Q: What does r2SCAN+rVV10 give for Ru4RhNi (P3m1)?
A: The energy of formation is 0.07 eV per atom.

Q: What does PET-OMat-S (machine-learned potential) give for Zr2S2SeTe (P21/m) (remark: doubtful: it relaxed to a cell whose proportions differ from the given one's by over 8%)?
A: The energy of formation is -1.34 eV per atom.

Q: What does DFT-PBEsol give for AlSc4N5 (I4/m)?
A: The energy of formation is -1.87 eV per atom.

Q: What does SevenNet-0 (machine-learned potential) give for Au8Pd3 (C2/m)?
A: The energy of formation is -0.08 eV per atom.

Q: What does HSE06+D3(BJ) give for selenium disulphide (R-3m) (remark: doubtful: it includes the strain energy of another functional's geometry)?
A: The energy of formation is 0.30 eV per atom.

Q: What does DFT-PBEsol give for Ni3MnFe (Imm2)?
A: The energy of formation is 0.00 eV per atom.

Task: estimate the PET-OMat-S (machine-learned potential) result for Ni4CoFe3 (P4/mmm).
Answer: energy of formation -0.05 eV per atom

Q: What does DFT (LDA) give for Y2Au5P2 (P4/mmm) (remark: doubtful: it includes the strain energy of another functional's geometry)?
A: The energy of formation is -0.53 eV per atom.

Task: estimate the DFT (LDA) result for PdKCsSi2 (P-6m2).
Answer: energy of formation 0.04 eV per atom

Q: What does GAM give for Ca2MgSbBi (Cmc21)?
A: The energy of formation is -0.36 eV per atom.

Task: estimate the vdW-DF-cx result for AuRhTa (I4mm) (remark: doubtful: it includes the strain energy of another functional's geometry).
Answer: energy of formation -0.36 eV per atom

Q: What does r2SCAN+D3(BJ) give for C8H9IN2O3 (P-1)?
A: The energy of formation is -0.37 eV per atom.